When a 2-ML-thick Ta film grown pseudomorphically on W(110) is calculated with r²SCAN+rVV10 (remark: the added element's arrangement is assumed), the d-band centre of top-layer Ta with respect to E$_F$ is 1.27 eV.
When Ta(110) under 3% of biaxial compression is calculated with r²SCAN+rVV10, the d-band centre of top-layer Ta with respect to E$_F$ is 1.27 eV.